DFT results

* BaCo2RuO5 in #186: r2SCAN+U density ρ 6.17 g/cm3, energy relative to competing phases 58 meV/atom
* ZrTiVO6 in Pca21: r2SCAN+U density ρ 5.06 g/cm3
* InGe2 in #63: r2SCAN density ρ 5.96 g/cm3, energy of cohesion 3.37 eV/atom, total DOS at the Fermi energy 0.18 per eV per atom
* CsClO4 in #125: r2SCAN density ρ 3.29 g/cm3, energy relative to competing phases 48 meV/atom, energy of cohesion 2.94 eV/atom [expt.: CsClO4 (phase not stated): density = 3.327 g/cm³ (277 K, orthorhombic)]
* CuFeHf2O6 in P21/c: r2SCAN+U density ρ 7.53 g/cm3, energy relative to competing phases 85 meV/atom
* Li4Pt9H27 in #123: r2SCAN density ρ 8.22 g/cm3, energy relative to competing phases 14 meV/atom, energy of cohesion 3.19 eV/atom, total DOS at the Fermi energy 0.11 per eV per atom
* AuGaTiS4 in P21/c: r2SCAN+rVV10 density ρ 4.95 g/cm3, energy relative to competing phases 12 meV/atom, energy of cohesion 4.38 eV/atom, total DOS at the Fermi energy 0.06 per eV per atom
* AuCrF3 in P4/mmm: r2SCAN+U density ρ 7.77 g/cm3, energy relative to competing phases 676 meV/atom, total DOS at the Fermi energy 0.22 per eV per atom
* Cu4AlTe5 in #82: BEEF-vdW density ρ 5.58 g/cm3, total DOS at the Fermi energy 0.63 per eV per atom
* LaTaCuSi in #38: r2SCAN density ρ 8.42 g/cm3, energy relative to competing phases 147 meV/atom, energy of cohesion 5.49 eV/atom, total DOS at the Fermi energy 0.63 per eV per atom
* ordered GeSe0.5S0.5 in #6: rev-vdW-DF2 density ρ 4.83 g/cm3
* CoTi2Te5 in #164: r2SCAN+rVV10 density ρ 6.25 g/cm3, energy relative to competing phases 48 meV/atom, energy of cohesion 4.03 eV/atom, total DOS at the Fermi energy 0.42 per eV per atom